Calculations on olivine-type NaGdGeO$_{4}$ (calculated at 300 K) with r²SCAN yield a median MFP of heat-carrying phonons of 31 nm, a median v$_{g}$ of heat-carrying phonons of 2.6 km/s and a median lifetime of heat-carrying phonons of 11 ps. Calculations on c-BN (calculated at 600 K) with r²SCAN yield a median MFP of heat-carrying phonons of 65 nm, a median v$_{g}$ of heat-carrying phonons of 9.0 km/s and a median lifetime of heat-carrying phonons of 6.1 ps. Calculations on Sr3GdRhO6 [R-3c] (at 600 K) with r²SCAN yield a median MFP of heat-carrying phonons of 12 nm, a median v$_{g}$ of heat-carrying phonons of 2.9 km/s and a median lifetime of heat-carrying phonons of 3.6 ps. Calculations on LiU$_{3}$O$_{8}$ [Amm2, No. 38] (calculated at 300 K) with r2SCAN+U yield a median MFP of heat-carrying phonons of 33 nm, a median v$_{g}$ of heat-carrying phonons of 2.8 km/s and a median lifetime of heat-carrying phonons of 7.9 ps.